Simulation summary

According to HSE06, MoB in No. 141 (+1.5% [110]/[001] shear strain) has a mean density of states in a window of roughly ±0.2 eV centred on EF of 0.260 states/eV per atom, an E_strained − E_unstrained of 1.709 meV atom⁻¹ and a shear component of the stress tensor of 3.620 GPa.
According to HSE06, BaMg2SeS2 in No. 71 has a highest Γ-point phonon frequency of the simulation cell of 319.6 cm^-1 and a BaMg2S3–BaMg2Se3 mixing energy (Immm endmembers as reference) of -8.797 meV atom⁻¹.
At the HSE06 level, Cd4SbAsI2 in I-4 shows a volume per atom of 36.5 Å^3/atom.
According to r²SCAN+D3(BJ), LuSbI6 in No. 5 (under biaxial strain of +1% in the (001) plane) has a first-shell Lu bond distance (max.) of 2.980 angstrom and a strain along the (001) plane normal of -0.440 %.
According to PBEsol, AuPd in P-6m2 has an elastic tensor component C13 of 136.9 GPa, an elastic tensor component C33 of 290.5 GPa, an elastic tensor component C44 of 36.64 GPa, a Poisson's ratio (Voigt–Reuss–Hill average) of 0.380, a longitudinal sound velocity vl (polycrystalline) of 4.002 km s⁻¹ and a polycrystalline shear wave velocity of 1.763 km s⁻¹.
At the LAK level, IrCu in No. 129 shows a mean density of states in a window of roughly ±0.2 eV centred on EF of 0.624 states/eV per atom and an average band velocity magnitude at EF of 3.540 10⁵ m/s.
According to r2SCAN, CaMgAgAlS4 in No. 82 has an electron band mass of 0.28 m0.
At the PET-OMAD-S (machine-learned potential) level, RbTlSn2Cl6 in No. 146 shows an elastic tensor component C44 of 4.58 GPa, a Poisson's ratio (Voigt–Reuss–Hill average) of 0.414, a longitudinal sound velocity vl (polycrystalline) of 2.001 km s⁻¹, a polycrystalline shear wave velocity of 0.765 km s⁻¹ and an elastic Debye temperature θD of 81.43 K.